{"compound": "RbSb", "space_group": "P21/c, No. 14", "method": "G₀W₀@r2SCAN (with r2SCAN's spin-orbit coupling added)", "theoretical least direct gap by G0W0 with spin-orbit coupling [eV]": 1.52, "theoretical excess of the least direct gap over the band gap by G0W0 with spin-orbit coupling [eV]": 0.03}
{"compound": "CdCu2Se3SiTe", "space_group": "Cm, No. 8", "method": "r2SCAN", "density [g/cm³]": 5.54, "energy above competing phases [meV/atom]": 20, "cohesive energy [eV/atom]": 3.33}
{"compound": "Cu2GeTe4Zn(100) slab", "space_group": "I-4, No. 82", "method": "HSE06, as a correction to r2SCAN+rVV10", "remark": "a learned potential puts a cut that couldn't be used 0.13 J/m² lower", "ionisation energy by HSE06 [eV]": 4.86, "electron affinity by HSE06 at the most stable face [eV]": 4.14}
{"compound": "Ag2HgSnS4", "space_group": "I-42m", "system": "(001) surface", "method": "r2SCAN", "ionization energy [eV]": 5.49}